yttrium tungsten nitride (YWN3) in #63, neutral point defect Va_W, 30-atom cell, μi = μi(pure element) | r²SCAN | E_form 12.6 eV
yttrium gold silicide (Y3Au4Si4) in #71, neutral point defect Au_Si (3-fold site), 33-atom cell, μi = μi(pure element) | GGA-PBEsol | E_form 1.0 eV
scandium gallium aluminum nitride (ScGa3Al3N7) in #8, point defect Zn_Al (site 2 of 3), 1 in every 9 substituted | r²SCAN+rVV10 | energy of substitution 4.6 eV
intermetallic Ca2YGa6 (10-10) surface in #191, film thickness 6.3 Å | r²SCAN (remark: doubtful: it includes the strain energy of another functional's geometry) | E_surf 1.0 J/m²
intermetallic MgPd2Ag in #123, point defect Li_Pd, 1 in every 16 substituted | LDA (remark: doubtful: the average over energy may be far from the value at the Fermi level itself, and can even change the other way) | DOS within ~0.4 eV of EF 0.323 states/eV per atom
CuAl5 in P-3m1, Pb substituting for Al (site 3 of 3), 1 in 20 | r²SCAN | lattice parameter a 2.863 angstrom | unit-cell edge length c 13.29 angstrom | average distance from the impurity site to the 12 nearest atoms 2.880 angstrom | relative change in mean atomic volume 4.405 %
ruthenium iridium silicide (RuIr2Si2) in #164, point defect Au_Ir, 1 in every 12 substituted | LDA | DOS within ~0.4 eV of EF 0.468 states/eV per atom
tantalum indium selenide (Ta3In2Se6) in #5, neutral point defect In_Ta (site 2 of 2), 33-atom host supercell | r²SCAN (remark: doubtful: the cells may differ in a second way, such as a distortion that only some of them made, so their differences needn't come from the stated change) | DOS within ~0.4 eV of EF 0.177 states/eV per atom
intermetallic W3RuIr2 in #123 | r²SCAN+SOC | formation energy per atom -0.2 eV atom⁻¹
molybdenum diarsenide (110) surface in #12, film thickness 9.1 Å | HSE | DOS within ~0.2 eV of EF 0.375 states/eV per atom
Ca4BiTe2I in I4/mmm, neutral Li interstitial, 32-atom cell | MS-B86bl | calculated width of the largest electronic gap close to EF 1.133 eV | calculated energy gap between occupied and unoccupied states 0.000 eV
ordered Zr3In0.5Al0.5 in #200, point defect Ge_Al, 1 in every 4 substituted | SevenNet-l3i5 (machine-learned potential) | energy of substitution -0.7 eV
ordered GaP0.5Sb0.5 (11-20) surface in #156, film thickness 6.1 Å | LDA | E_vac − E_CBM 4.7 eV
Ga2AlN3 in Pm, neutral Ga vacancy (site 4 of 4), 48-atom cell, from the pure elements | HSE | E_form 7.8 eV
intermetallic Hf5Fe4Pd in #123 | GGA-PBEsol (remark: doubtful) | DOS within ~0.2 eV of EF 0.484 states/eV per atom
lanthanum platinum germanide (LaPtGe3) in #10, (100)-oriented surface, film thickness 17.0 Å | HSE | DOS within ~0.2 eV of EF 0.290 states/eV per atom